ordered Sc₀.₂In₀.₆Al₀.₂N (R3m), neutral missing N atom (site 1 of 5), 30-atom cell, from the pure elements by DFT-PBEsol -> energy of formation 4.23 eV
YGe2SbTe5 (P3m1), Zn substituting for Sb, 1 in 4 by rev-vdW-DF2 (remark: doubtful) -> substitution energy E_sub 0.15 eV